According to OFR2, AlSe2 (space group P-3m1, No. 164) (remark: doubtful: it includes the strain energy of another functional's geometry) has a total-energy difference E − E_P1 of 78.92 meV per atom.
At the SevenNet-0 (machine-learned potential) level, MoSeTe (space group P-3m1, No. 164) (remark: doubtful: it includes the strain energy of another functional's geometry) shows a total-energy difference E − E_P1 of -20.68 meV per atom.